compound & space group & functional & theoretical density [g/cm³] & cohesive energy [eV atom⁻¹] & experimental value \\
\hline
O₃SiSr & I4̄ & r2SCAN & 3.60 & 6.09 & O3SiSr (monoclinic, C2/c): density 3.65 g/cm³ \\